r²SCAN gives a (01$\bar{1}$)-oriented Ga$_{20}$La$_{12}$O$_{47}$Te surface (P1) (remark: may be polar) a surface energy of 1.33 J/m^2.
r2SCAN+rVV10 predicts that the (110) surface of Zr2Pd (I4/mcm) has a surface energy of 2.11 J/m^2.
r²SCAN predicts that a (221)-oriented WTi$_{2}$B$_{2}$ surface (P4/mbm) has a surface energy of 3.43 J/m^2.
r²SCAN gives the (101) surface of Ga16Ge8SeS7 (I-4) (remark: may be polar) a surface energy of 0.80 J/m^2.
r2SCAN+rVV10 gives a (301)-oriented Bi$_{3}$PbIn$_{4}$ surface (I4/mcm) a surface energy of 0.49 J/m^2.
r²SCAN predicts that a (100)-oriented Au$_{4}$Pd$_{3}$La$_{2}$ surface (Fmmm) has a surface energy of 1.06 J/m^2.
r²SCAN predicts that a (211)-oriented Co$_{2}$MgLa$_{2}$ surface (P4/mbm) has a surface energy of 0.82 J/m^2.
r²SCAN predicts that a (01$\bar{1}$8)-oriented Ti$_{3}$HfC$_{4}$ surface (R$\bar{3}$m) has a surface energy of 1.75 J/m^2.
r²SCAN gives the (11-22) surface of Th5Pb4 (P63/mcm) a surface energy of 1.09 J/m^2.
r²SCAN gives a (01$\bar{1}$2)-oriented Ba$_{3}$NaSbO$_{6}$ surface (R$\bar{3}$c) a surface energy of 0.96 J/m^2.
r²SCAN predicts that a (112)-oriented ZnNi$_{3}$ surface (I4/mmm) has a surface energy of 1.83 J/m^2.
r²SCAN predicts that a (10$\bar{1}$1)-oriented Ti$_{5}$Si$_{3}$ surface (P6$_{3}$/mcm) has a surface energy of 2.36 J/m^2.